DFT results

## NiCu3Al4 [Pmmm], +1.2% uniaxial strain along [100]
DFT-PBE results
remark: doubtful: the k-mesh, or the interpolation on it, may be too coarse
D(E) averaged from about 0.2 eV below to about 0.2 eV above E_F: 0.211 states/eV per atom